Calculations on Mg substituted at the Ni position in non-crystalline Ni50Zr50 (sample mean, one value per site) with PBEsol on r2SCAN geometries (remark: the same calculation in r2SCAN missed its lab check; a learned potential made the glass; only 1 site gave a value; sites were chosen for an easy hop of the host's atom) yield an activation energy of the vacancy hop relative to Ni's own (barrier difference less binding) of -0.52 eV. Calculations on Ga on Ni's site in amorphous Ni55W45 (mean over sites) with PBEsol on r2SCAN geometries (remark: the same calculation in r2SCAN missed its lab check; a learned potential made the glass; some hops end in hardly any well; only 2 sites gave a value; sites were chosen for an easy hop of the host's atom) yield an activation energy of the vacancy hop relative to Ni's own (barrier difference less binding) of -0.19 eV.